DFT results

Na$_{2}$Si$_{2}$O$_{5}$ with an amorphous structure, one H2O molecule, at one cell's bottleneck, in a ring of 1 Na, 5 Si and 6 O atoms, centred 2.21 Å from the nearest atom of the undisturbed glass, closest contact H to O 1.58 Å, at the transition state by r2SCAN+rVV10 (remark: a learned potential made the glass; for the intact gas, which may also react with the glass; a lower path may be missing) → net AIM charge on the molecule -0.06 e, length of the molecule's longest bond 0.978 angstrom, maximum host-atom displacement 0.35 angstrom, ΔE$_{strain}$ of the amorphous host 0.59 eV
ZrO$_{2}$ with an amorphous structure, one triplet O2 molecule, most stable site in a single supercell, center 2.18 Å from the nearest unperturbed host atom, shortest guest–host distance d(O–O) = 2.39 Å, static by r2SCAN+rVV10 (remark: a learned potential made the glass; the search can miss sites where the gas takes an electron or reacts) → net AIM charge on the molecule -0.20 e, fraction of the gas-phase spin moment remaining localized on the molecule 0.90, separation of the bonded atoms in the molecule 1.241 angstrom, maximum host-atom displacement 0.31 angstrom, ΔE$_{strain}$ of the amorphous host 0.28 eV
borosilicate glass (Si$_{30}$B$_{8}$O$_{72}$ model, Si:B = 15:4), one NH3 molecule, energetically preferred site in one glass model, centered 2.19 Å from the nearest atom of the unperturbed network, closest approach N–B at 1.67 Å, guest at rest by r2SCAN+rVV10 (remark: the glass is a bond-switching model) → net AIM charge on the molecule 0.07 e, length of the molecule's longest bond 1.026 angstrom, maximum host-atom displacement 0.46 angstrom, ΔE$_{strain}$ of the amorphous host 1.34 eV
amorphous Sc2O3, one triplet O2 molecule, at one cell's bottleneck, in a ring of 4 Sc and 4 O atoms, centred 1.84 Å from the nearest atom of the undisturbed glass, closest contact O to O 2.08 Å, at the transition state by r2SCAN+rVV10 (remark: a learned potential made the glass; bonds of the glass change; the search can miss sites where the gas takes an electron or reacts; for the intact gas, which may also react with the glass; the gas is partly an ion, which semilocal DFT favours; some of the gas's spin passes to the glass; a lower path may be missing) → net AIM charge on the molecule -0.80 e, fraction of the gas-phase spin moment remaining localized on the molecule 0.54, separation of the bonded atoms in the molecule 1.383 angstrom, maximum host-atom displacement 0.69 angstrom, ΔE$_{strain}$ of the amorphous host 2.57 eV